In3VNi2Se6 (space group P-62m) by DFT (r2SCAN) (remark: doubtful: the cell and its end members may not have kept one structure) -> ΔE_mix vs. P-6m2 InVSe2 and P-6m2 InNiSe2 29.56 meV/atom